DFT results

| formula | space group | case | theory | result | observed |
|---|---|---|---|---|---|
| 6H-SiC | P63mc | [1-100]–[11-20] shear strain: +1.5% | SCAN | m_e* 0.50 m₀ | unstrained SiC (6H, P63mc): electron mass 0.61 m_e |
| Ti12CO3N2 | Cmm2 | P = 10 GPa | HSE06 | density of states N(E) averaged over approximately E_F ± 0.4 eV 0.352 states/eV per atom | - |